DFT results

Formula  Space group  Case  Theory  Remark  Result
ordered Cd0.2Zn0.8Se0.8Te0.2  No. 5  -  PBEsol  doubtful  hole conductivity effective mass (directional harmonic mean) 0.527 mₑ
RbSrCl2Br  No. 127  -  MVS  doubtful  hole conductivity effective mass (directional harmonic mean) 2.315 mₑ
BaCa2MgSi2O8  No. 147  -  LDA  doubtful  hole conductivity effective mass (directional harmonic mean) 3.474 mₑ
zirconium(IV) sulfide  No. 166  2D sheet, 1L nanosheet  vdW-DF3-opt1  -  hole conductivity effective mass (directional harmonic mean) 0.249 mₑ
Ca3SiN3  No. 148  -  PBEsol  -  hole conductivity effective mass (directional harmonic mean) 1.035 mₑ; isotropic shear modulus μ (Hill approximation) 59.43 GPa; Young's modulus (Voigt–Reuss–Hill average) 146.2 GPa; elastic stiffness constant C11 179.2 GPa; elastic stiffness constant C12 50.73 GPa; elastic stiffness constant C13 53.87 GPa
NaSnF2Br  No. 11  -  PBEsol  doubtful  hole conductivity effective mass (directional harmonic mean) 1.220 mₑ
Ca2Cd2P3  No. 12  -  r²SCAN  -  hole conductivity effective mass (directional harmonic mean) 0.371 mₑ
YScAlInN4  Cm  -  LDA  -  hole conductivity effective mass (directional harmonic mean) 0.464 mₑ; energy relative to the composition-weighted average of YSc2InN4 and YAl2InN4 in their C2/m forms 33.58 meV per atom
ordered Al2Se2.5S0.5  No. 8  -  r2SCAN+D3(BJ)  -  hole conductivity effective mass (directional harmonic mean) 0.726 mₑ; isotropic shear modulus μ (Hill approximation) 22.08 GPa; Young's modulus (Voigt–Reuss–Hill average) 55.76 GPa; energy relative to the composition-weighted average of Al2S3 and Al2Se3 in their Cmc21 forms 9.101 meV per atom; Voigt-Reuss-Hill Poisson ratio ν_VRH 0.262
ordered Al0.75In1.25O3  No. 44  -  r²SCAN  -  hole conductivity effective mass (directional harmonic mean) 2.127 mₑ
Al6PAs2Sb3  No. 8  -  r²SCAN  doubtful  hole conductivity effective mass (directional harmonic mean) 0.246 mₑ
YAl3N4  Pm-3m  -  HSE06  -  hole conductivity effective mass (directional harmonic mean) 0.429 mₑ
Zn2HgBiI3  No. 6  -  PBEsol  -  hole conductivity effective mass (directional harmonic mean) 0.109 mₑ
ScBiTe3  No. 160  -  rev-vdW-DF2  -  hole conductivity effective mass (directional harmonic mean) 0.904 mₑ
RbAuS2  No. 127  -  HSE12s  doubtful  hole conductivity effective mass (directional harmonic mean) 1.028 mₑ
Fr3HBrF  C2/m  -  HSE06  doubtful  hole conductivity effective mass (directional harmonic mean) 7.315 mₑ
ordered Cs1.5Rb0.5K0.5Na0.5As  No. 156  -  MS1  doubtful  hole conductivity effective mass (directional harmonic mean) 2.610 mₑ
ordered K1.75Rb0.25PdSSe  No. 1  -  r²SCAN  doubtful  hole conductivity effective mass (directional harmonic mean) 2.065 mₑ
MgAg2SiTe4  I-42m  -  TASK  -  hole conductivity effective mass (directional harmonic mean) 0.369 mₑ
Ba2BiSb3O8  No. 8  -  rev-vdW-DF2  -  hole conductivity effective mass (directional harmonic mean) 1.423 mₑ; energy relative to the composition-weighted average of BaBi2O4 and BaSb2O4 in their C2/m forms -0.968 meV per atom
CaMg3O12  No. 5  -  PBEsol  -  hole conductivity effective mass (directional harmonic mean) 2.389 mₑ; energy relative to the composition-weighted average of CaO3 and MgO3 in their Aea2 forms -5.328 meV per atom
B-vanadia  -  -  PBEsol  -  hole conductivity effective mass (directional harmonic mean) 1.786 mₑ
SrCaY4O8  Amm2  -  TASK  doubtful  hole conductivity effective mass (directional harmonic mean) 1.585 mₑ
titanium(II) chloride  No. 160  -  rVV10  doubtful  hole conductivity effective mass (directional harmonic mean) 1.469 mₑ